Calculated properties

Compound; Symmetry; Functional; Valence-band spin splitting Δ_v [meV]; Spin-splitting energy ΔE (CB) [meV]
KPbHF6; P1; r²SCAN + SOC; 3; 0.00